First-principles data

HSE06-D3(BJ)//r²SCAN+rVV10 run on α-cristobalite SiO₂(101) with 4.9 Q3 silanols (single Si-OH) per nm², reaction O-Ta(NMe2)4* + NH3 → O-Ta(NH2)(NMe2)3* + HNMe2 (co-reactant's ligand exchange; following O-H* + Ta(NMe2)5 → O-Ta(NMe2)4* + HNMe2; the grafted Ta is bonded to one O of the surface), 1.63 nm² surface cell (remark: r2SCAN+rVV10 missed its lab check on barriers; a barrierless path may exist; a lower path may exist; the saddle may be that of another motion) finished: activation energy from the adsorbed state = 0.53 eV, transition-state energy relative to the separated reactants = 0.02 eV, reverse barrier relative to an intermediate state = 0.78 eV, energetic span δE, max(E_j − E_i) with state j after state i, desorption included = 0.94 eV
DD-r²SCAN run on alpha-alumina, nearest-neighbor Hf_Al–Zr_Al pair, minimum-energy configuration at every charge state (remark: its two charges lie on unlike sites or axes; not checked against measurements) finished: (0/-1) charge transition level above the VBM = 8.02 eV, pressure dependence of the (0/-1) level above E_V, d(E_T − E_V)/dP = 21 meV/GPa, pressure derivative of the (0/-1) level depth below the conduction-band minimum = 29 meV/GPa
r²SCAN on HSE06 geometries run on monoclinic zirconia, nearest-neighbor Nb_Zr–Vac_O pair, charge -1, spin 1, on the O site with 4 Zr at a mean 2.21 Å, about C1 symmetry, nucleus: Zr with 7 O at 2.05 to 2.29 Å, 3.43 Å from the atom with the most spin finished: integrated spin magnetization in the atom's Voronoi volume = 0.014 electrons
r²SCAN+rVV10 run on amorphous SiOₓ with x = 1.75 (modelled as Si40O70), reaction Si-O + HBr → Si-Br + H-O of one molecule with one Si-O bond, at one 1.63 Å bond picked for a low transition state, with the attacked Si bonded to 3 O and 1 Si, and the leaving O to 2 Si at an angle of 129° to the bond (remark: the glass is a bond-switching model; the highest of 2 saddles) finished: theoretical HOMO–LUMO gap of the transition-state cell at Γ = 4.78 eV